DFT results

Task: estimate the DFT-PBEsol result for a Li interstitial defect in monoclinic HfO₂ (charge +1).
Answer: Li–O distance (4th nearest O atom) 2.08 angstrom, k_stretch(Li–O) for the 4th nearest O -0.1 eV/Å², Li–O distance (5th nearest O atom) 2.20 angstrom, k_stretch(Li–O) for the 5th nearest O -0.7 eV/Å², nearest-neighbor Li–Hf distance 2.41 angstrom and bond-stretching force constant k between Li and its nearest Hf neighbor 5.7 eV/Å²